DFT results

atokite (Pd3Sn), +1% uniaxial strain parallel to [111]
functional: MACE-MPA-0+D3(BJ) (machine-learned potential)
lowest optical phonon at the zone centre (negative if imaginary): 113.3 cm⁻¹

NaBiF6 (space group R-3)
functional: GGA-PBEsol
lowest optical phonon at the zone centre (negative if imaginary): 73.17 cm⁻¹
mean electronic relative permittivity: 2.122
long-wavelength refractive index (mean over directions): 1.457
birefringence (extraordinary less ordinary index): -0.008

In4BP3As2 (space group R3m)
functional: PET-OMat-S (machine-learned potential)
lowest optical phonon at the zone centre (negative if imaginary): 33.63 cm⁻¹

Cd2ZnTe3 (space group Imm2)
functional: PET-MAD-S 1.6 (machine-learned potential)
lowest optical phonon at the zone centre (negative if imaginary): 36.86 cm⁻¹

Sr6CN2Se (space group P4/mmm)
functional: SevenNet-0 (machine-learned potential)
lowest optical phonon at the zone centre (negative if imaginary): -149.5 cm⁻¹

CuBiCl4 (space group R-3m)
functional: PET-MAD-S 1.6 (machine-learned potential)
lowest optical phonon at the zone centre (negative if imaginary): -86.99 cm⁻¹

InGaSb2 (space group P3m1), biaxially strained by -1% in the (0001) plane
functional: PET-OMat-S (machine-learned potential)
lowest optical phonon at the zone centre (negative if imaginary): 31.32 cm⁻¹

PdAuAgSn (space group R-3m)
functional: MACE-MPA-0 (machine-learned potential)
lowest optical phonon at the zone centre (negative if imaginary): 26.90 cm⁻¹

HfSnO4 (space group Cmmm)
functional: GGA-PBEsol
lowest optical phonon at the zone centre (negative if imaginary): 119.2 cm⁻¹
mean electronic relative permittivity: 4.523

Li2TiMoO4 (space group P-6m2)
functional: SevenNet-l3i5 (machine-learned potential)
lowest optical phonon at the zone centre (negative if imaginary): -47.99 cm⁻¹

SnGeSiO6 (space group P2)
functional: rigid-ion Morse (force field)
lowest optical phonon at the zone centre (negative if imaginary): -38.44 cm⁻¹

Ga4TeSeS2 (space group P3m1)
functional: PET-MAD-S 1.6+D3(BJ) (machine-learned potential)
lowest optical phonon at the zone centre (negative if imaginary): 21.06 cm⁻¹

GaBNSb (space group P-6m2)
functional: PBE+D3(BJ)
lowest optical phonon at the zone centre (negative if imaginary): -192.8 cm⁻¹

Ca6ZnCoTi2O12 (space group R32)
functional: rigid-ion Morse (force field)
lowest optical phonon at the zone centre (negative if imaginary): 105.4 cm⁻¹

SiGe (space group R-3m), biaxially strained by -1% in the (0001) plane
functional: GFN1-xTB (tight binding)
lowest optical phonon at the zone centre (negative if imaginary): 63.31 cm⁻¹

B4Sb2AsP (space group P-42m)
functional: PET-MAD-S 1.6 (machine-learned potential)
lowest optical phonon at the zone centre (negative if imaginary): 126.9 cm⁻¹

Tl3AsSe2S (space group Cm)
functional: r²SCAN
lowest optical phonon at the zone centre (negative if imaginary): 18.30 cm⁻¹

WSSe, sheet, -2% biaxial strain in its plane
functional: GGA-PBEsol
lowest optical phonon at the zone centre (negative if imaginary): 204.0 cm⁻¹

SnSiO4 (space group C2/m)
functional: MACE-MPA-0 (machine-learned potential)
lowest optical phonon at the zone centre (negative if imaginary): -92.06 cm⁻¹

wurtzite GaAs (space group P6_3mc)
functional: r²SCAN
lowest optical phonon at the zone centre (negative if imaginary): 60.25 cm⁻¹

Al2CS (space group R3m)
functional: LDA
lowest optical phonon at the zone centre (negative if imaginary): 144.7 cm⁻¹

KSn2AsBr2 (space group P-6m2), shear strain of +3.6% between the [0001] and [11-20] directions
functional: PET-MAD-S 1.6 (machine-learned potential)
lowest optical phonon at the zone centre (negative if imaginary): 43.64 cm⁻¹

HfSnS4 (space group P2_1/m)
functional: GGA-PBEsol
lowest optical phonon at the zone centre (negative if imaginary): 33.65 cm⁻¹

InGa5Te6 (space group Cm)
functional: PET-MAD-S 1.6+D3(BJ) (machine-learned potential)
lowest optical phonon at the zone centre (negative if imaginary): 42.72 cm⁻¹